r2SCAN+rVV10 run on baddeleyite-type (P21/c) Hf0.5Zr0.5O2 with Mg substituting 3.12% of the cations, dopant-compensating vacancies on 1.56% of the O sites and additional uncompensated vacancies on 1.56% of the O sites, stress-free, one quasi-random Zr16Hf15MgO62 cell finished: Z*(Mg), mean = 2.35 e, Z*(Hf), mean = 5.15 e, Z*(Zr), mean = 5.12 e, Z*(O), mean = -2.60 e